Crystal & Case & Functional & Remark & Change in ionisation energy from the bare film (from the bulk band edge, mean of both faces) [eV] \\
\hline
substrate-free ZrO2 film with a thickness of 6 cation layers, cut parallel to the (100) plane of the polar Pca21 crystal & polar along c, each face carrying 1 NH in place of 1 O per 26 Å² & r2SCAN+rVV10 & not checked against measurements; the bare film is only metastable; sensitive to the arrangement of H & -1.02 \\
substrate-free Hf0.5Zr0.5O2 film with a thickness of 4 cation layers, cut parallel to the (101) plane of the polar Pca21 crystal & polar c axis, layer-by-layer Hf/Zr ordering, coverage of 3 H2O on each face with 1 H⁺ relocated from the positive to the negative face, both per 37 Å² & r2SCAN+rVV10 & not checked against measurements; the bare film is only metastable; sensitive to the arrangement of H & -0.15 \\